Calculated properties

Crystal	Method	Remark	Energy penalty for substitutional occupancy by La relative to its most stable state there [eV]	Energy of the La_Rh–v_Rh pair above the most favourable La configuration there [eV]
diffusion of La along the Σ11 (113)[1-10] symmetric tilt GB in fcc Rh	r²SCAN	this method missed its lab check	0.87	0.00